Simulation summary

We ran DFT-HSE06 on a gallium-for-aluminum substitution complexed with a lithium-for-aluminum substitution in wurtzite AlN (space group P6_3mc) (charge -1, spin 1/2, about Cs symmetry, nucleus: N with 3 Al at 1.88 to 1.89 Å and 1 Ga at 1.97 Å, 2.97 Å from the atom with the most spin) and found that its p-orbital spin population in the atom's PAW sphere is 0.032 electrons.
We ran r2SCAN-D4/SMD//B3LYP-D4 on water attack on the SiN_x model cluster Si(NH2)3-NH2 in the aqueous phase with rupture of the Si–N bond (associative mechanism, in pure water, 4 extra water molecules treated explicitly) (remark: this method missed its lab check; ωB97M-V's Si-N barriers are far below those from measured etch rates) and found that its Gibbs free energy of activation ΔG‡ at 25 °C for the greatest climb from the reactants or any previously reached minimum is 62.2 kJ mol⁻¹ and its log10 of the Eyring rate constant per bond (s⁻¹) in pure water at 25 °C is 1.9.